Simulation summary

Calculations on ordered Ba<sub>0.5</sub>Sr<sub>0.5</sub>TiO<sub>3</sub> in P4/mmm, no. 123 with r²SCAN yield a density of 5.61 g/cm³, an energy above competing phases of 5 meV/atom and a cohesive energy of 6.45 eV/atom.
Calculations on W<sub>14</sub>Os<sub>3</sub>Ir<sub>15</sub> in P1, no. 1 with r²SCAN yield a volume of 15 Å³ per atom.
With r²SCAN, we obtain for Pt<sub>6</sub>Cu<sub>3</sub>H in Pmmn, no. 59 a net moment of 0.0 μB per atom.
With HSE06, we obtain for LiMgMnV<sub>6</sub>O<sub>12</sub> in Imma, no. 74 (remark: the magnetic order is undecided) a largest atomic moment of 3.99 μB, a magnetisation of 0.31 T and a lead of parallel spins over the best other order of -19 meV per magnetic atom.
With r2SCAN+rVV10, we obtain for VTc<sub>2</sub>Ga in Fm-3m, no. 225 a net moment of 0.0 μB per atom.
Calculations on BaOs<sub>2</sub>B<sub>2</sub> in I4/mmm, no. 139 with r²SCAN yield a bulk modulus of 101 GPa.
Calculations on Li<sub>2</sub>Y<sub>14</sub>IrO<sub>14</sub>I<sub>19</sub> in P-1, no. 2 with HSE06 yield a computed band gap of 2.1 eV.
With r2SCAN+rVV10, we obtain for PbLaS in Pmmn, no. 59 a volume of 28 Å³ per atom.
With r2SCAN+rVV10, we obtain for Ca<sub>2</sub>PbSnTe<sub>4</sub> in R-3m, no. 166 a density of 5.79 g/cm³, an energy above competing phases of 39 meV/atom and a cohesive energy of 3.74 eV/atom.
With r²SCAN, we obtain for Be<sub>2</sub>InNb<sub>6</sub>O<sub>11</sub> in P-3m1, no. 164 a volume of 14 Å³ per atom.
With r²SCAN, we obtain for Ga2Al4O9 in P-3c1 an electronic permittivity by r2SCAN of 3.35.
Calculations on Na<sub>2</sub>VSi<sub>2</sub>O<sub>7</sub> in C2/c, no. 15 (element: Li) with r2SCAN+U yield a capacity on filling it with Li of 99 mAh/g.
With GGA-PBEsol, we obtain for Sc<sub>6</sub>Hf<sub>2</sub>N<sub>7</sub> in P-3m1, no. 164 a net moment of 0.0 μB per atom.
With r²SCAN, we obtain for interstitial H in La2Pt in Pnma a binding energy of one added H atom of 0.65 eV, a volume that one added H atom takes up of 7.0 Å³ and a change of the cell's net moment with one H atom added of 0.00 μB.
Calculations on the (1 1 0) surface of Li<sub>2</sub>RuAl in F-43m, no. 216 with r²SCAN yield a surface energy of 1.3 J/m².
With r²SCAN, we obtain for Hf<sub>6</sub>N<sub>2</sub>Po in C222<sub>1</sub>, no. 20 (remark: with spin-orbit coupling) an energy above competing phases of 111 meV/atom.
Calculations on Ge23N32Te in R-3m (no spin) with r2SCANh yield a computed band gap of 1.0 eV.
Calculations on Cs<sub>4</sub>Au<sub>3</sub> in R-3m, no. 166 with vdW-DF-cx (remark: the magnetic order is undecided) yield a largest atomic moment of 0.03 μB, a magnetisation of 0.02 T and a size of the spin polarisation at Fermi level of 5 %.
With r²SCAN, we obtain for Zn<sub>2</sub>Ge<sub>3</sub>O<sub>8</sub> in Cmc2<sub>1</sub>, no. 36 a density of 6.01 g/cm³, an energy above competing phases of 51 meV/atom and a cohesive energy of 4.60 eV/atom. Measurements on Zn2Ge3O8 (ordered spinel, P4332) find a density of 5.72 g/cm³ (X-ray density).
With r2SCAN+U+rVV10, we obtain for Fe(NO<sub>3</sub>)<sub>2</sub> in C2/c, no. 15 a net moment of 0.0 μB per atom.
With r2SCAN+rVV10, we obtain for PbLa<sub>6</sub>HfO<sub>12</sub> in R-3, no. 148 an energy of formation of -3.5 eV per atom.
Calculations on an As antisite on the S site (As<sub>S</sub>) in As<sub>2</sub>S<sub>15</sub> in C2/c, no. 15 with r2SCAN+rVV10, against HSE06's band edges yield a defect's donor level, below the conduction-band bottom of 2.26 eV, a defect's acceptor level, above the valence-band top of 1.76 eV, a defect's deepest level, from the nearer band edge of 0.98 eV, a peak of the defect's emission of 1.56 eV and a defect's classical barrier to capture of 3.10 eV.
With DD-RSH-CAM with spin-orbit coupling, we obtain for CsTlBr<sub>4</sub> in P2<sub>1</sub>/c, no. 14 a computed band gap of 4.1 eV.
Calculations on Cs<sub>3</sub>Tb<sub>2</sub>Te<sub>2</sub>BrCl<sub>4</sub> in Pmmn, no. 59 with r2SCAN+rVV10, without spin-orbit coupling, averaged at 300 K, over all directions yield a mean hole mass of 0.89 mₑ.
Calculations on Ge<sub>2</sub>MoN<sub>4</sub> in Imma, no. 74 with r²SCAN yield a largest atomic moment of 0.73 μB, a magnetisation of 0.00 T, a size of the spin polarisation at Fermi level of 0.00 % and a lead of parallel spins over the best other order of -51 meV per magnetic atom.
Calculations on ScSb<sub>5</sub>O<sub>14</sub> in P2<sub>1</sub>, no. 4 with r²SCAN yield an energy of formation of -1.8 eV per atom.
With r2SCAN+rVV10, we obtain for HfGe8Si3Se24 in P1 a density of 4.68 g/cm³, an energy above competing phases of 42 meV/atom and a cohesive energy of 3.70 eV/atom.
Calculations on the (21-31) surface of HoCuIn in P-62m with r²SCAN yield a surface energy of 1.3 J/m².
With r²SCAN, we obtain for Ti<sub>6</sub>RhIn in Pm-3, no. 200 (remark: the magnetic order is undecided) a largest atomic moment of 0.41 μB, a magnetisation of 0.29 T, a size of the spin polarisation at Fermi level of 26 % and a lead of parallel spins over the best other order of 1 meV per magnetic atom.
With G0W0@r2SCAN, we obtain for ordered K<sub>0.25</sub>Na<sub>0.75</sub>GaTe<sub>2</sub> in Cc, no. 9 a computed band gap by G0W0 of 2.29 eV.
With revTPSS, we obtain for ReIr<sub>2</sub>Al<sub>4</sub> in I4<sub>1</sub>/amd, no. 141 a volume of 14 Å³ per atom.
Calculations on RaBa<sub>3</sub>Al<sub>8</sub>O<sub>16</sub> in P-31m, no. 162 with r²SCAN yield a volume of 15 Å³ per atom.